Calculated properties

Q: What does LAK on r²SCAN geometries give for a Ga atom (bonded to 4 O; 3.11 Å from the defect) at an O vacancy (charge +2; the missing O was bonded to 2 Ga and 1 Zn; nearest metals Ga at 2.3 Å, Zn at 2.4 Å, Ga at 2.4 Å, Ga at 3.1 Å and In at 3.5 Å) in amorphous InGaZnO4 (remark: such values missed their lab check; a learned potential made the glass; the sign means little, as η is near 1)?
A: The C_Q (e²qQ/h) of ⁷¹Ga is -15.3 MHz.